Compound, Space group, Functional, Result
barium molybdate, Pnma, r²SCAN, b-axis electron effective mass 5.0 mₑ; electron effective mass along a 6.0 mₑ; electron mass parallel to the c-axis 11 mₑ
HfMnO6Sn, P4_2nm, r²SCAN+U, electron eff. mass (ab plane) 0.87 mₑ; electron mass parallel to the c-axis 4.4 mₑ
GeNiO6Sb, P-31c, r²SCAN+U, electron eff. mass (ab plane) 5.8 mₑ; electron mass parallel to the c-axis 6.5 mₑ
N6NbTaTh2, P2_1/c, r²SCAN, b-axis electron effective mass 0.22 mₑ; electron effective mass at 3° from the a axis 0.48 mₑ; effective electron mass at 3° to the ab-plane normal 0.71 mₑ
Br6NaRbTe, P312, r²SCAN+rVV10, electron eff. mass (ab plane) 2.1 mₑ; electron mass parallel to the c-axis 1.1 mₑ
Ba2Hf2O7Sr, I4/mmm, r²SCAN, electron eff. mass (ab plane) 0.96 mₑ; electron mass parallel to the c-axis 2.8 mₑ
C10H22N2O, C2/c, r²SCAN+rVV10, b-axis electron effective mass 0.66 mₑ; effective electron mass at 14° to the ab-plane normal 0.70 mₑ; electron effective mass at 14° from the a axis 0.96 mₑ
Ag2Cs2Te4Zr, C222, r²SCAN+rVV10, electron effective mass along a 0.46 mₑ; electron mass parallel to the c-axis 0.67 mₑ; b-axis electron effective mass 0.89 mₑ